{"compound": "pristine α-Al2O3(0001)", "system": "O atom (bonded to C and Al, and to Al of the surface) of intact adsorbed AlMe2(OiPr), surface concentration Γ = 0.73 nm⁻²", "method": "HSE06 ΔSCF on r²SCAN+rVV10 geometries", "remark": "its lab check passed, but had no case like this; at best metastable, as a reacted form is lower", "O 1s BE (vs. E_vac of the adsorbate-free surface, one-point calibration to experiment) [eV]": 537.38, "O 1s binding energy shift relative to the substrate peak [eV]": 2.14}
{"compound": "Si(100)-p(2×2) (clean, buckled dimers)", "system": "O atom (bonded to C, and to Si of the surface) of intact adsorbed acetylacetone (enol), surface concentration Γ = 0.85 nm⁻²", "method": "HSE06 ΔSCF on r²SCAN+rVV10 geometries", "remark": "at best metastable, as a reacted form is lower", "O 1s BE (vs. E_vac of the adsorbate-free surface, one-point calibration to experiment) [eV]": 536.87}
{"compound": "hydroxylated α-cristobalite SiO2(101) (single silanols, 4.9 OH/nm²)", "system": "surface O atom (bonded to Si, and to In of the adsorbate; 0.3 Å below the adsorbate-free surface's top heavy atom) beside the adsorbed product of the step O-InMe2* + O3 → O-InMe(OOOMe)* (earlier: InMe3 binds at O-H and loses Me as CH4), surface concentration Γ = 0.61 nm⁻²", "method": "r²SCAN ΔSCF on r²SCAN+rVV10 geometries", "remark": "its lab check passed, but had no case like this; the product may have lower forms", "O 1s BE (vs. E_vac of the adsorbate-free surface, one-point calibration to experiment) [eV]": 536.27, "O 1s binding energy shift relative to the substrate peak [eV]": -1.70, "initial-state component of the O 1s binding energy shift with respect to the substrate line [eV]": -1.12, "final-state contribution to the O 1s core-level shift relative to the substrate peak [eV]": -0.58}
{"compound": "surface-hydroxylated m-HfO2(-111) (2.3 OH_t and 2.3 OH_br per nm²)", "system": "O atom (bonded to C and Si, and to Hf of the surface; one of 2 alike) of intact adsorbed Si(OEt)4, surface concentration Γ = 0.76 nm⁻²", "method": "PBEsol ΔSCF on r²SCAN+rVV10 geometries", "remark": "its lab check passed, but had no case like this", "O 1s BE (vs. E_vac of the adsorbate-free surface, one-point calibration to experiment) [eV]": 536.84, "O 1s binding energy shift relative to the substrate peak [eV]": 1.49}